{"compound": "TiCr3", "space_group": "#71", "method": "MACE-MPA-0 (machine-learned potential)", "volume [Å3/atom]": 12.8}
{"compound": "Zn3HgS3Se", "space_group": "#6", "method": "HSE06", "theoretical band gap E_g [eV]": 1.65}
{"compound": "LiMoOsAl", "space_group": "#216", "system": "+2.4% biaxial strain in the (001) plane", "method": "HSE06", "remark": "without LO-TO splitting", "maximum zone-center phonon frequency (no LO-TO splitting) [cm-1]": 478}
{"compound": "VGa3", "space_group": "#139", "method": "HISS", "lowest optical-branch frequency at the BZ center (negative for an imaginary mode) [cm-1]": 137.2}
{"compound": "PdNiCuGa", "space_group": "#119", "method": "r2SCAN", "electron-phonon resistivity at 300 K [μΩ·cm]": 4.3}
{"compound": "MgRhZn", "space_group": "Amm2", "system": "+3% biaxial strain in the (100) plane", "method": "LDA", "average DOS within approximately ±0.2 eV of the Fermi level [states/eV per atom]": 0.265}
{"compound": "Cd4Zn3S5Te2", "space_group": "#160", "system": "-1% biaxial strain in the (0001) plane", "method": "HSE06", "volume [Å3/atom]": 25.2}
{"compound": "C49 hafnium disilicide", "space_group": "#63", "method": "HSE06", "theoretical band gap E_g [eV]": 0.00, "expt.": "band gap 0 eV (metallic, no gap)"}